| compound | symmetry | system | method | remark | result |
|---|---|---|---|---|---|
| Mn2B | I4/mcm | vanadium incorporated on the Mn sublattice, sublattice concentration 1/16 | LDA | doubtful: it includes the strain energy of another functional's geometry | substitution energy -0.3 eV |
| Y3AlN | Cmcm | (110) surface, 13.6 Å film | r2SCAN+SOC | - | density of states within about 0.4 eV of the Fermi level 0.706 states/eV per atom |